Calculated properties

amorphous form of InGaZnO4, H atom (of a hydroxyl; nearest O at 0.994 and 1.64 Å; its O has Zn at 2.00 Å (which has 5 O), Zn at 2.07 Å (4 O), In at 2.16 Å (6 O)) at interstitial H (charge +1; as a hydroxyl; nearest metals Zn at 2.3 Å, Zn at 2.4 Å, Zn at 2.5 Å, In at 2.5 Å and In at 2.7 Å) by r²SCAN (remark: such values missed their lab check, which had only other elements; a learned potential made the glass) => ²H quadrupole coupling C_Q (eQV_zz/h) 0.200 MHz, quadrupole asymmetry parameter η 0.03